SrPtAl6 in P4/mmm, neutral Al vacancy (5-fold site), 32-atom cell, from the pure elements by rVV10 (remark: doubtful: it includes the strain energy of another functional's geometry) => E_form 1.19 eV
Ni3PtSb4Sr2 in P-4m2, point defect Va_Sb^× (site 1 of 3), pure-element reservoirs, 30-atom supercell by r2SCAN => E_form 1.47 eV
AgAlSiTe4 in I-4, point defect Li_i^×, pure-element reservoirs, 35-atom supercell by r2SCAN => E_form -0.04 eV
MgY2ScC in P4/mmm, neutral Mg-on-Y antisite, 40-atom cell, from the pure elements by WC (remark: doubtful: it includes the strain energy of another functional's geometry) => E_form 1.14 eV
Fe2GaRu in F-43m, point defect Ru_Fe^× (next to 4 Fe and 4 Ru), pure-element reservoirs, 32-atom supercell by AM05 (remark: doubtful: it includes the strain energy of another functional's geometry) => E_form 0.88 eV
ordered Cd0.25Zn0.75Te in P-4m2, point defect Va_Cd^×, pure-element reservoirs, 32-atom supercell by HSE06 (remark: doubtful: it includes the strain energy of another functional's geometry) => E_form 3.02 eV
Cu3GeTe4 in I-42m, neutral Cu vacancy (site 1 of 2), 32-atom cell, from the pure elements by r2SCAN => E_form 0.75 eV
NbS5Te3W3 in P3m1, point defect Va_Te^× (site 3 of 3), pure-element reservoirs, 36-atom supercell by optB86b-vdW (remark: doubtful: it includes the strain energy of another functional's geometry) => E_form 1.40 eV
ordered InAs0.75Sb0.25 in P-4m2, point defect Va_In^× (next to 2 As and 2 Sb), pure-element reservoirs, 32-atom supercell by PET-OMAD-S (machine-learned potential) => E_form 2.27 eV
AuOSSb in P2_1, point defect Va_S^× (3-fold site), pure-element reservoirs, 32-atom supercell by PET-MAD-S 1.6 (machine-learned potential) => E_form 1.24 eV
Al4Ru5Ta in P-1, point defect Va_Al^× (site 1 of 2), pure-element reservoirs, 30-atom supercell by PBEsol => E_form 4.82 eV
Al6CoCu2Ru in P3m1, point defect Va_Cu^× (next to 8 Al and 3 Ru), pure-element reservoirs, 40-atom supercell by PET-OMat-S (machine-learned potential) => E_form 1.31 eV